Simulation summary

Task: estimate the HSE06 on r²SCAN geometries result for an In atom (bonded to 4 O; to 5 O without the defect; 2.52 Å from the defect) at an O vacancy (charge +2; the missing O was bonded to 1 In and 3 Zn; nearest metals Zn at 1.9 Å, Zn at 2.3 Å, Zn at 2.4 Å, In at 2.5 Å and In at 3.3 Å) in indium zinc oxide (amorphous, 2 In per 1 Zn) (remark: such values missed their lab check, which had only other elements; a learned potential made the glass).
Answer: ¹¹⁵In nuclear quadrupole coupling constant (C_Q) 100 MHz

Task: estimate the r²SCAN with semicore states result for an In atom (bonded to 6 O at 2.04 to 2.44 Å) in amorphous In-Ga-Zn oxide (In:Ga:Zn = 3:2:1) (defect-free, quenched sample 7) (remark: such values missed their lab check, which had only other elements; a learned potential made the glass).
Answer: ¹¹⁵In nuclear quadrupole coupling constant (C_Q) -335 MHz

Task: estimate the HSE06 on r²SCAN geometries result for an In atom (bonded to 5 O; to 6 O without the defect; 3.95 Å from the defect) at an O vacancy holding two H (charge +2; as one H on metal and a hydroxyl; the missing O was bonded to 1 In and 2 Ga; nearest metals Ga at 1.8 Å, In at 2.2 Å, Ga at 2.5 Å, Ga at 3.4 Å and Ga at 3.8 Å) in amorphous In-Ga-Zn-O (In:Ga:Zn = 2:3:1) (remark: such values missed their lab check, which had only other elements; a learned potential made the glass).
Answer: ¹¹⁵In nuclear quadrupole coupling constant (C_Q) -127 MHz

Task: estimate the r2SCAN result for an In atom (bonded to 5 O; 4.00 Å from the defect) at an O vacancy with one H 2.5 Å away (charge -1; as H on metal; the missing O was bonded to 3 In; the metals nearest to the vacant site are In at 1.9 Å, In at 2.2 Å, In at 2.4 Å, In at 2.5 Å and Ga at 3.6 Å) in amorphous In-Ga-Zn-O (In:Ga:Zn = 5:1:6) (remark: such values missed their lab check, which had only other elements; a learned potential made the glass; it may ionize in a larger cell; metals trap two of the electrons, and in HSE06 such forms are almost never as stable as charge +1; includes a lasting rearrangement of the glass).
Answer: ¹¹⁵In nuclear quadrupole coupling constant (C_Q) -176 MHz and EFG tensor asymmetry 0.59

Task: estimate the r2SCAN result for an In atom (bonded to 5 O; 2.45 Å from the defect) at interstitial H (charge -1; as a hydroxyl; nearest metals In at 2.4 Å, In at 2.5 Å, Zn at 2.6 Å, Zn at 2.8 Å and In at 3.0 Å) in indium zinc oxide (amorphous, 1 In per 3 Zn) (remark: such values missed their lab check, which had only other elements; a learned potential made the glass; it may ionize in a larger cell; metals trap two of the electrons, and in HSE06 such forms are almost never as stable as charge +1).
Answer: ¹¹⁵In nuclear quadrupole coupling constant (C_Q) -165 MHz and EFG tensor asymmetry 0.86

Q: What does r2SCAN give for an In atom (with a share of the trapped electrons; neighbours O at 2.09, 2.10, 2.21 and 2.29 Å; nearest metal In at 2.97 Å; 1.62 Å from the defect) at an O vacancy (charge 0; the missing O was bonded to 4 In; nearest metals In at 1.6 Å, In at 1.9 Å, In at 2.0 Å, In at 2.7 Å and In at 3.6 Å) in amorphous In-Ga-Zn-O (In:Ga:Zn = 4:1:1) (remark: such values missed their lab check, which had only other elements; a learned potential made the glass)?
A: The ¹¹⁵In nuclear quadrupole coupling constant (C_Q) is -186 MHz and the EFG tensor asymmetry is 0.73.

Q: What does LAK on r²SCAN geometries give for an In atom (bonded to 6 O; 3.55 Å from the defect) at interstitial H (charge -1; as H on metal; nearest metals In at 1.9 Å, In at 1.9 Å, In at 3.1 Å, In at 3.3 Å and Zn at 3.4 Å) in amorphous In-Zn oxide (In:Zn = 5:1) (remark: such values missed their lab check, which had only other elements; a learned potential made the glass; usually not the lowest form at this charge)?
A: The ¹¹⁵In nuclear quadrupole coupling constant (C_Q) is -263 MHz.

Task: estimate the HSE06 on r²SCAN geometries result for an In atom (neighbours O at 2.07, 2.08, 2.12, 2.17 and 2.21 Å; nearest metal In at 3.12 Å; 2.23 Å from the defect) at an O vacancy (charge +2; the missing O was bonded to 3 In; nearest metals In at 2.0 Å, In at 2.1 Å, In at 2.2 Å, In at 3.4 Å and In at 3.6 Å) in amorphous In2O3 (remark: such values missed their lab check, which had only other elements; a learned potential made the glass).
Answer: ¹¹⁵In nuclear quadrupole coupling constant (C_Q) -155 MHz and EFG tensor asymmetry 0.18